formula	space group	case	functional	remark	result
Mg2ZnS2Se	Cmc21	-	TM	-	harmonic mean of the directional hole effective masses 0.642 m_e
Lu4S5O3	Cm, No. 8	-	HSE	-	harmonic mean of the directional hole effective masses 0.963 m_e; Voigt–Reuss–Hill shear modulus 30.95 GPa; modulus of elasticity (Hill average) 82.88 GPa; Hill-averaged Poisson ratio 0.339; speed of sound (longitudinal, polycrystalline) 4.382 km/s; polycrystalline transverse sound velocity 2.164 km/s
Cs2SnBrCl3I2	Fmm2, No. 42	-	SCAN+rVV10	doubtful	harmonic mean of the directional hole effective masses 1.113 m_e
MgPb3SnS5	R3m	-	BLYP	-	harmonic mean of the directional hole effective masses 0.175 m_e
ScSCl	Pmmn, No. 59	-	rev-vdW-DF2	doubtful	harmonic mean of the directional hole effective masses 0.617 m_e
W2S3Te	C2/m	sheet, 1 layer	r2SCAN-L	-	harmonic mean of the directional hole effective masses 2.785 m_e
RbCdInI5Br	P1, No. 1	-	r²SCAN	doubtful	harmonic mean of the directional hole effective masses 1.337 m_e
Zr2FePtSb2	I-42d	-	GGA-PBEsol	-	harmonic mean of the directional hole effective masses 1.155 m_e
Ca2Pd2TeSeO12	C2, No. 5	-	GGA-PBEsol	doubtful	harmonic mean of the directional hole effective masses 6.089 m_e
GaSe2 (gallium selenide)	P-1, No. 2	isolated sheet, 2L	r2SCAN+D3(BJ)	-	harmonic mean of the directional hole effective masses 2.144 m_e
Ba2GeO2S2	P21/m, No. 11	-	GGA-PBEsol	doubtful	harmonic mean of the directional hole effective masses 0.953 m_e
MgCdZnSe3 (magnesium cadmium zinc selenide)	Imm2, No. 44	-	r2SCAN+D3(BJ)	-	harmonic mean of the directional hole effective masses 0.392 m_e
titanium orthosilicate	P-421m, No. 113	-	GGA-PBEsol	-	harmonic mean of the directional hole effective masses 1.834 m_e
Zn3CdSe8	R-3	-	DFT-LDA	-	harmonic mean of the directional hole effective masses 0.333 m_e; excess enthalpy over a mechanical mixture of Pa-3 CdSe2 and Pa-3 ZnSe2 2.894 meV per atom
Hf3PtS8	P2/m	sheet, 1 layer	r²SCAN	-	harmonic mean of the directional hole effective masses 0.491 m_e
SrGeF	C2/m, No. 12	-	r²SCAN	-	harmonic mean of the directional hole effective masses 0.870 m_e
Mg3ZnC4N8	C2, No. 5	-	HSE	doubtful	harmonic mean of the directional hole effective masses 2.136 m_e
Fe2SiGe7As3P5	P1, No. 1	-	GGA-PBEsol	-	harmonic mean of the directional hole effective masses 2.138 m_e; median energy of optical transitions 3.016 eV; excess enthalpy over a mechanical mixture of P1 Fe2Si8As3P5 and P1 Fe2Ge8As3P5 4.842 meV per atom
CsRbV2N4	F-43m	-	r²SCAN	doubtful	harmonic mean of the directional hole effective masses 0.288 m_e
In3AlSbP2As	Ima2, No. 46	-	r²SCAN	-	harmonic mean of the directional hole effective masses 0.124 m_e; excess enthalpy over a mechanical mixture of Amm2 In3AlP3As and Amm2 In3AlSb3As 38.83 meV per atom
Ga2AlP3 (gallium aluminum phosphide)	C222, No. 21	-	r²SCAN	-	harmonic mean of the directional hole effective masses 0.274 m_e
BaCa3Sb2O	I4mm	-	HLE16	-	harmonic mean of the directional hole effective masses 0.378 m_e
TiSi2C3	Imm2, No. 44	-	mTASK	doubtful	harmonic mean of the directional hole effective masses 1.242 m_e
Mo2S3Te	P2/m, No. 10	-	r2SCAN+D3(BJ)+SOC	-	harmonic mean of the directional hole effective masses 1.034 m_e
RbLiSnBr6 (rubidium lithium tin bromide)	P312, No. 149	-	r²SCAN	doubtful	harmonic mean of the directional hole effective masses 4.133 m_e
CaZnO2 (calcium zinc oxide)	Pnma, No. 62	-	TM	doubtful	harmonic mean of the directional hole effective masses 1.321 m_e
Al4Se3STe2	Cm, No. 8	-	MS0	-	harmonic mean of the directional hole effective masses 1.680 m_e; excess enthalpy over a mechanical mixture of I41md Al2Se2Te and I41md Al2S2Te 1.237 meV per atom
BST50	R3m, No. 160	-	N12	doubtful	harmonic mean of the directional hole effective masses 1.445 m_e
Au3VSe4 (gold vanadium selenide)	P-43m, No. 215	-	SCAN+rVV10	-	harmonic mean of the directional hole effective masses 0.343 m_e
HgPtCl6 (mercury platinum chloride)	C2/m, No. 12	-	rVV10	-	harmonic mean of the directional hole effective masses 1.902 m_e; Voigt–Reuss–Hill shear modulus 8.48 GPa; modulus of elasticity (Hill average) 22.89 GPa; Hill-averaged Poisson ratio 0.350
NaAg2TlSe2 (sodium silver thallium selenide)	P-3m1, No. 164	-	r²SCAN	doubtful: the gap is so narrow that the bands may be inverted	harmonic mean of the directional hole effective masses 0.626 m_e
Tl2TaNbO2Br8	P1, No. 1	-	rev-vdW-DF2	-	harmonic mean of the directional hole effective masses 0.563 m_e; excess enthalpy over a mechanical mixture of C2 TlNbOBr4 and C2 TlTaOBr4 1.677 meV per atom